[r2SCAN] ZrN on AlSb(001): interfacial energy γ = 1.26 J m-2
[r2SCAN+rVV10] monoclinic zirconium triselenide (001) with a monoclinic molybdenum dioxide (100) overlayer, fit 2: closest atomic contact across the interface = 2.83 Å, dipole potential step across the interface = -0.725 eV